Calculated properties

bare (110)-oriented Mo, band of the antisymmetric stretch of H bonded to Mo and Si (mixed with the symmetric stretch of H bonded to Mo and Si; one mode per cell) at the reacting site after the step SiH3* → SiH2* + H* (earlier: SiH4 dissociates at its bond to H), slab model with a cell area of 1.1 nm²
functional: r2SCAN+rVV10
remark: not checked against measurements; the product may have lower forms
IR intensity per cell with the field normal to the surface: 1.0 km/mol

ligand redistribution CoCl2(g) + Zn(C2H5)2(g) → Co(C2H5)Cl(g) + Zn(C2H5)Cl(g)
functional: ωB97M-V//ωB97X-D3(BJ)
remark: not checked against measurements
heat of reaction ΔH at 298 K: 6.3 kJ mol⁻¹
Gibbs free energy of reaction at 100 °C and 1 bar: -0.7 kJ mol⁻¹
Gibbs free energy of reaction at 200 °C and 1 bar: -2.9 kJ mol⁻¹
Gibbs free energy of reaction at 300 °C and 1 bar: -5.2 kJ mol⁻¹
Gibbs free energy of reaction at 400 °C and 1 bar: -7.4 kJ mol⁻¹

reactant complex of the gas-phase protolysis Ir(acac)(cod) + H2O2 → Ir(OOH)(cod) + Hacac, singlet; Hacac: acetylacetone (enol), acac: acetylacetonate, cod: 1,5-cyclooctadiene
functional: PBE0-D3(BJ)//ωB97X-D3(BJ)
remark: not checked against measurements
enthalpy minus the summed enthalpies of the isolated reactants, all at 298 K: -29.5 kJ mol⁻¹

4H-SiC(1-100) with an overlayer of SiO2, Si atom (bonded to 2 O at 1.63 to 1.69 Å and 1 C at 2.15 Å; 2.6 Å from the defect's centre; 1.5 Å into the amorphous SiO2 from the interface) at interstitial C (charge 0; 0.9 Å into the 4H-SiC from the interface) in a stack
functional: HSE06 ΔSCF
remark: atoms' shifts narrowly missed their lab check; one small model of the interface; includes a wider rearrangement of the stack; atoms move off their sites; the frozen core made Si's shifts 12% too large in test molecules
defect-induced shift in the Si 2p binding energy of the same atom: -0.65 eV

hydrogenated amorphous silicon carbonitride (SiCN:H) with 21% H (modelled as Si46N32C26H28), reaction Si-N + HCl → Si-Cl + H-N of one molecule with one Si-N bond, at one 1.79 Å bond picked for a low product, with the attacked Si bonded to 1 H and 3 N, and the leaving N to 3 Si at angles of 89° and 120° to the bond
functional: r2SCAN+rVV10
remark: barely checked against measurements; the glass is a bond-switching model; this glass's gap and easiest reactions may be those of defects; probably about 0.2 eV too low, to judge by coupled cluster on molecules; the highest of 2 saddles
transition-state energy relative to the gas-phase molecule and pristine glass: 0.69 eV
reaction barrier measured from the molecule's most stable state beside the bond: 1.27 eV

Zn at the coincidence boundary between Rh (111) and TiN (001), minimum-energy site, areal solute density 1/1.00 nm⁻², commensurate 16:11 surface cells, θ = 4.3°, ε(TiN) = 2.4%, -0.8%
functional: DFT (r2SCAN)
remark: an idealized interface, with no sites tried inside the TiN
minimum Zn-Rh distance from the solute: 2.62 angstrom
Q_Bader(Zn solute): 0.52 e
zinc solute atomic volume from Voronoi analysis: 13.6 Å^3

gas-phase dissociative ionization e⁻ + CoCl2(NHMe2) → CoCl(NHMe2)⁺ + Cl + 2 e⁻
functional: CCSD(T)//ωB97X-D3(BJ)
remark: not checked against measurements
thermochemical onset at 0 K: 10.86 eV

gas-phase reaction of Rh(CH2CHCH2)(CO) with HF giving the oxidative-addition product RhH(CH2CHCH2)F(CO)
functional: transition-state theory with Eckart tunneling on ωB97M-V//ωB97X-D3(BJ)
remark: this method missed its lab check on rates; may be far slower at low pressure
base-10 logarithm of the high-pressure-limit probability of reaction per collision at 100 °C: -9.3
base-10 logarithm of the high-pressure-limit probability of reaction per collision at 200 °C: -8.2
base-10 logarithm of the high-pressure-limit probability of reaction per collision at 300 °C: -7.4
base-10 logarithm of the high-pressure-limit probability of reaction per collision at 400 °C: -6.9

wurtzite Al0.67Sc0.33N with Ca on 8.33% of the cation sites and Hf on 8.33% of the cation sites, stress-free, one quasi-random Al24Sc16Hf4Ca4N48 cell, lowest unconstrained path found for polarization reversal in 48 formula units
functional: DFT (PBEsol)
remark: not checked against measurements
ferroelectric switching barrier: 20.3 meV per formula unit

diamond (C), Pd on a lattice site (Pd_C), charge 0, spin 1, about C3v symmetry, nucleus: C with 4 C at 1.54 to 1.56 Å, 2.95 Å from the atom with the most spin, mean of 3 alike
functional: r2SCAN on HSE06 geometries
net spin within the atom's Voronoi cell: 0.020 electrons

O4SiZr (No. 141), Y–vacancy complex (Y_Zr–V_O), charge 0, spin 1/2, about Cs symmetry, nucleus: Zr with 8 O at 2.11 to 2.28 Å, 3.66 Å from the atom with the most spin
functional: r2SCAN on HSE06 geometries
remark: this charge is never the stable one; the isotropic part lacks core polarization; in a test radical the isotropic part was over 25% off the all-electron value
⁹¹Zr dipolar hyperfine term T (A∥ = a_iso + 2T): -2.32 MHz

amorphous Ga-Zn oxide (Ga:Zn = 1:5), O atom (bonded to 2 Ga and 1 Zn; to 1 Ga and 2 Zn without the defect; 3.87 Å from the defect) at interstitial H (charge -1; as a hydroxyl; nearest metals Zn at 2.4 Å, Zn at 2.6 Å, Zn at 2.7 Å, Zn at 2.7 Å and Zn at 2.7 Å)
functional: DFT (r2SCAN)
remark: not checked against measurements; a learned potential made the glass; metals trap two of the electrons, and in HSE06 such forms are almost never as stable as charge +1; includes a lasting rearrangement of the glass; without the cell's charged background, about 0.2 eV higher per unit of positive charge; with the core hole its sign may differ
O 1s binding energy shift without final-state effects, relative to the O average in the defect-free film: -0.21 eV
O 1s binding energy shift without final-state effects, relative to the same atom in the absence of the defect: -0.15 eV

amorphous In-Zn-O with In:Zn = 1:5, Zn atom (bonded to 5 O; 2.64 Å from the defect) at interstitial H (charge +1; as a hydroxyl; nearest metals Zn at 2.4 Å, Zn at 2.5 Å, Zn at 2.5 Å, Zn at 2.6 Å and Zn at 2.6 Å)
functional: HSE06 on r2SCAN geometries
remark: such values missed their lab check; a learned potential made the glass; includes a lasting rearrangement of the glass
nuclear quadrupole coupling constant C_Q of ⁶⁷Zn: 15.7 MHz

amorphous HfO2 with 6.7 F atoms/nm², surface Hf atom (bonded to 7 O, and to F of the adsorbate; 4.5 Å below the adsorbate-free surface's top heavy atom) beside reacted F2 (split into 2 × F (on Hf)), adsorbed at a surface density of 0.84 × 10¹⁴ per cm²
functional: r2SCAN ΔSCF on r2SCAN+rVV10 geometries
remark: its lab check passed, but had no case like this; one small patch, and a learned potential made the glass; the surface is metastable, as it has a lower form; its calibration, in a metal, may not carry over; other products may be lower; less sure for a transition metal in a compound
EB(Hf 4f7/2) (adsorbate-free surface E_vac = 0, calibrated to one experimental line): 22.07 eV

organosilicate glass (SiCOH) with one methyl group to three Si (modelled as Si30C10O55H30), reaction Si-O + CH3OH → Si-OCH3 + H-O of one molecule with one Si-O bond, at one 1.6 Å bond picked as typical, with the attacked Si bonded to 4 O, and the leaving O to 2 Si at an angle of 147° to the bond
functional: transition-state theory on r2SCAN+rVV10
remark: not checked against measurements; the glass is a bond-switching model; leaves out any barrier to the bond's final parting; no tunnelling or back reaction
log₁₀(k0/s⁻¹) at 900 °C, with the zero-point term absorbed into the prefactor k0: 12.4

heavily doped GaP (F-43m) with 1.56% substitution of Ga by Mg ([Mg] = 3.9×10²⁰ cm⁻³), periodic charge-neutral doping, pristine r2SCAN lattice constants, SOC not included
functional: TASK on r2SCAN geometries
remark: the same calculation in HSE06 missed its lab check
rigid-band optical mass of the undoped host at the same hole density: 0.423 m_0
unscreened plasma energy of the undoped host in the rigid-band approximation at the same hole concentration: 1.12 eV